α-CdP₂, B replacing P (site 2 of 2), substituted fraction x = 1/16
functional: PET-OMat-S (machine-learned potential)
substitution energy: 1.39 eV

MgAuIn, (110) surface slab, thickness ≈ 9 Å, Hg substituted for the outermost Au
functional: vdW-DF3-opt1
calculated bandgap: 0.00 eV

CuAu-type NbIr, Pd replacing Nb, substituted fraction x = 1/16
functional: rMS-RPBEl
remark: doubtful: it includes the strain energy of another functional's geometry
substitution energy: 0.48 eV

trigonal Mg₃Y₃PtCuAl (P3), neutral Pt on the Mg site, 27 atoms per supercell
functional: DFT (PBEsol)
electronic DOS in a window of about ±0.4 eV centered on the Fermi energy: 0.700 states/eV per atom

(100)-oriented orthorhombic Ba₂MgBi₂ surface (Cmc2₁), film thickness 9.9 Å
functional: DFT (PBEsol)
E_vac − E_VBM: 3.50 eV

Fe₂Co₄CGe₂, (101) surface slab, slab thickness ca. 12 Å, Miller indices {111} in the underlying cubic lattice, Ir substitution at the outermost Co positions
functional: hybrid DFT (HSE06)
remark: doubtful
electron work function: 4.50 eV

NiSi, (001) surface slab, slab thickness of about 8 Å
functional: DFT (r2SCAN)
electronic DOS in a window of about ±0.2 eV centered on the Fermi energy: 0.425 states/eV per atom

hexagonal SiO₂ (P6₃22), Zn replacing Si, substituted fraction x = 1/12
functional: DFT (PBEsol)
total spin magnetic moment of the cell: 2 μ_B
largest atomic spin magnetic moment: 0.293 μ_B